According to r2SCAN molecular dynamics, the recoil ejection of AlF from the surface of initially clean Al(111) surface with F at a coverage of 3.6 × 10¹⁴ cm⁻² (Al at z_top − 1.57 Å (z_top = highest atom), AlF kicked as one unit along the outward normal, bonded to the surface via 3 Al-Al and 2 Al-F, A = 0.83 nm², T = 0 K, 5.645 eV recoil, single trajectory) has a force pulling the AlF back (at 223.54 fs) of 0.05 eV/Å.